compound & symmetry & case & functional & work function Φ [eV] \\
\hline
TaTi & Cmmm & (100) slab, 9.7 Å film & PBEsol & 3.6 \\